Calculated properties

tetragonal MnPdHg [I4mm, #107] was studied in r²SCAN, where its theoretical band gap equals 0.00 eV.
orthorhombic TmMnFe5Sn6 [Cmm2, #35] was studied in r²SCAN, where its shear modulus equals 63 GPa and its Young's modulus equals 156 GPa.
tetragonal MgZn2F6 [P4_2/mnm, #136] was studied in r²SCAN, where its net magnetic moment equals 0.00 μB/atom.
cubic Na3AgO [Pm-3m, #221] was studied in the study of doping limits (r2SCAN, against HSE06's band edges), where its p-type doping limit above the valence-band top equals 0.97 eV.
Within r²SCAN, orthorhombic Ti5Nb3N10 [Amm2, #38] is found to have a density of 5.74 g/cm³, an energy above competing phases of 81 meV/atom, a cohesive energy of 6.54 eV/atom and a states at Fermi level of 0.23 per eV per atom.
Within r2SCAN+rVV10, the (10-10) surface of trigonal La2RuIr5 [P-3m1, #164] is found to have a surface energy of 2.10 J/m2.
Within r²SCAN, 2H-SiC [P63mc] (remark: no self-trapped carrier was found) is found to have a hole self-trapping energy of 0.00 eV.
Within r²SCAN, the (0001) surface of Ga11Al12Ge2As23 [P3m1] (remark: may be polar) is found to have a surface energy of 0.99 J/m2.
hexagonal Au6Ga2Al [P-62m, #189] (spin-unpolarized) was studied in r²SCAN, where its volume equals 16.9 Å³/atom.
orthorhombic Al5As3S3 [Pna2_1, #33] was studied in r2SCAN+rVV10, where its formation energy equals -0.87 eV/atom.
hexagonal Ca2PdC6 [P-6m2, #187] was studied in r²SCAN, where its volume equals 14.4 Å³/atom.
orthorhombic In6Al6SbAs11 [P222_1, #17] was studied in r2SCAN+rVV10, where its formation energy equals -0.45 eV/atom.
The (10-10) surface of Sc6FePd2 [P-62m] was studied in r²SCAN, where its work function equals 3.19 eV.
The (100) surface of ZnBeSi2N4 [Pc] (another cut) was studied in r²SCAN, where its surface energy equals 2.34 J/m2.
Within r²SCAN, MgPd2Ga [P4/mmm] is found to have a net magnetic moment of 0.00 μB/atom.
Within r2SCAN+rVV10, tetragonal Ca3SiO [I4_1/a, #88] is found to have a bulk modulus of 45 GPa.